RPBE+D3 predicts that neutral V_Ga (site 4 of 4) in trigonal ordered GaSb0.25As0.75 in P3m1 (supercell size: 32 atoms, reference: pure elements) (remark: doubtful: it includes the strain energy of another functional's geometry) has a formation enthalpy of 1.21 eV.

SevenNet-l3i5 (machine-learned potential) predicts that neutral O_i in palladium (supercell size: 27 atoms, reference: pure elements) has a formation enthalpy of 0.46 eV.

optB88-vdW predicts that neutral Ga_Al (site 2 of 2) in monoclinic ordered In0.4Ga0.2Al0.4As in Cm (supercell size: 30 atoms, reference: pure elements) (remark: doubtful: it includes the strain energy of another functional's geometry) has a formation enthalpy of 0.56 eV.

r²SCAN gives a neutral Br vacancy in BeBr2 in Ibam (30-atom cell, Be-rich) (remark: doubtful: it includes the strain energy of another functional's geometry) a formation enthalpy of 1.85 eV.

MACE-MPA-0 (machine-learned potential) gives neutral Si_V in tetragonal VScSi2S2 in P4mm (supercell size: 24 atoms, reference: pure elements) a formation enthalpy of 2.27 eV.

GGA-PBEsol predicts that neutral V_As (site 3 of 3) in monoclinic ordered InAs0.6Sb0.4 in Cm (supercell size: 30 atoms, reference: pure elements) has a formation enthalpy of 1.97 eV.

PBE+D3 predicts that neutral O_i in orthorhombic Al2B4PN5 in C222 (supercell size: 24 atoms, reference: pure elements) (remark: doubtful: it includes the strain energy of another functional's geometry) has a formation enthalpy of 0.76 eV.

SevenNet-0 (machine-learned potential) predicts that neutral H_i in niobium metal (supercell size: 32 atoms, reference: pure elements) has a formation enthalpy of -0.22 eV.

MACE-MPA-0+D3(BJ) (machine-learned potential) gives neutral V_O (site 5 of 6) in orthorhombic ordered Hf0.25Zr0.75O2 in Pmm2 (supercell size: 24 atoms, reference: pure elements) a formation enthalpy of 5.84 eV.

r²SCAN predicts that neutral V_O (3-fold site) in rhombohedral Mn2FeCuO6 in R3 (supercell size: 40 atoms, reference: pure elements) (remark: doubtful: it includes the strain energy of another functional's geometry) has a formation enthalpy of 3.75 eV.

RPBE predicts that neutral Vac_V in rhombohedral W2VN3 in R32 (supercell size: 24 atoms, reference: pure elements) (remark: doubtful: it includes the strain energy of another functional's geometry) has a formation enthalpy of -0.41 eV.

GGA-PBEsol gives a neutral Si vacancy (5-fold site) in SrAuSi3 in I4mm (under +0.75% of biaxial strain in the (001) plane (on the ordered crystal's own axes), 25-atom cell, from the pure elements) a formation enthalpy of 1.56 eV.